First-principles data

DFT (PBEsol) gives monoclinic Y₂GaAlN₄ in Cm a shortest distance between two atoms of 1.858 Å.
DFT (PBEsol) predicts that Ni2AuInBi in P3m1 has a lowest optical phonon at the zone centre (negative if imaginary) of 77.91 cm⁻¹.
DFT (r2SCAN) predicts that the (100) surface of LaOs2Si2 in I4/mmm (6.3 Å film) has a work function of 4.13 eV.
PET-OMat-S (machine-learned potential) gives trigonal Cd₆S₅Te in P3m1 an elastic constant C44 of 14.38 GPa and a Poisson's ratio (Hill average) of 0.349.
DFT (PBE) gives the (010) face of orthorhombic TaNbN₂ in Imm2 (7.2 Å film) a work function of 4.82 eV.
DFT (PBEsol) predicts that the (100) face of tetragonal LaMnAs in P4/nmm (10.0 Å film) has a density of states within about 0.2 eV of the Fermi level of 0.892 states/eV per atom, a spin polarisation near the Fermi level of -22.36 % and a largest spin moment on one atom of 2.364 μB.
DFT (PBEsol) gives monoclinic CoNiO₄ in P2/m a calculated band gap of 0.00 eV.
DFT (PBEsol) predicts that a (100) film of MgFeF4 (about 10 Å thick ({110} on the underlying tetragonal axes), with H for the outermost F) has a work function of 4.84 eV.
RPBE+D3 predicts that the (0001) face of trigonal Te in P3₁21 (10.0 Å film) (remark: doubtful: it includes the strain energy of another functional's geometry) has a surface energy of 0.48 J/m².
DFT (LDA) predicts that a freestanding sheet of monoclinic InGaSe₂ in Cm (2 layers) has a mean electron effective mass of 0.14 electron masses.
DFT (LDA) predicts that cubic BaSrZrSnO₆ in F4̄3m has a bulk modulus of 173 GPa.
DFT (PBE) gives the (010) face of orthorhombic CoNiSi₂ in Pmn2₁ (5.2 Å film) a density of states within about 0.2 eV of the Fermi level of 0.999 states/eV per atom.
optB88-vdW gives a neutral indium antisite on the arsenic site (6-fold site) in orthorhombic Ca₃In₂As₄ in Pnnm (36-atom cell) (remark: doubtful) a net spin moment of the cell of 0.220 μB and a largest spin moment on one atom of 0.090 μB.
DFT (LDA) gives TiFe in R-3m a density of states within about 0.4 eV of the Fermi level of 0.422 states/eV per atom.
DFT (PBE) gives substitutional tin on the indium site in triclinic AgZn₂InSe₄ in P1 (1 in 4) (remark: doubtful: the moment doesn't fit the electron count, so bands are partly filled on this k-mesh) a net spin moment of the cell of 0.500 μB and a largest spin moment on one atom of 0.070 μB.
HSE03 predicts that the (112̄0) face of rhombohedral AgHF₂ in R3̄m (9.3 Å film) has a calculated smallest direct gap of 3.490 eV.
DFT (r2SCAN) predicts that the (112̄0) face of rhombohedral Pb₄SnSe₅ in R3̄m (4.3 Å film) has a calculated band gap of 1.62 eV.
revPBE predicts that a (111) thin film of NiSi₂ (about 12 Å thick, with V for the outermost Si) has a work function of 3.16 eV.
DFT (PBEsol) predicts that Ti2WMoAl12 in I4/mmm has a lattice constant a of 5.360 Å and a lattice constant c of 16.81 Å.
DFT (PBE) gives the (110) surface of LiFe2ZnAs2 in Pmma (5.8 Å film) (remark: doubtful) a work function of 4.49 eV.
DFT (PBE) predicts that V substituting for W in WNb2 in P-3m1 (under +1% of biaxial strain in the (0001) plane ({111} on the underlying cubic axes), 1 in 9) has a density of states within about 0.4 eV of the Fermi level of 0.975 states/eV per atom.
DFT (PBE) gives substitutional phosphorus on the selenium site in tetragonal LaCuOSe in P4/nmm (1 in 8) a substitution energy of 0.88 eV.
DFT (PBE) gives trigonal LuY₂Ni₃Sb₃ in P3m1 (remark: without LO-TO splitting) a highest zone-center phonon frequency of 206 cm⁻¹.
optB88-vdW predicts that Ta substituting for Hf (next to 6 Te) in HfSeTe in P-6m2 (12.5% Ta) has a density of states within about 0.4 eV of the Fermi level of 0.478 states/eV per atom.